LiNd2Si2 in P4/mbm was studied in DFT-r2SCAN, where its (ρλ)_max (worst transport axis) equals 40.8 ×10⁻¹⁶ Ω m² and its current spin polarization equals 27 %.